Calculated properties

Formula & Space group & Theory & Highest zone-centre vibration of the computed cell [cm⁻¹] & Energy of mixing from TiO2 and SnO2 in the I41/amd structure [meV/atom] \\
\hline
O4 Sn1 Ti1 & I-4m2, tetragonal & r²SCAN & 815.2 & 37.95 \\